Simulation summary

HSE06 hybrid DFT gives tetragonal InCuGeS4 [#82] a computed band-gap energy of 1.95 eV.
r²SCANh predicts that tetragonal Ba7Cu16ScO16 (barium copper scandium oxide) [#121] has a computed band-gap energy of 0.00 eV.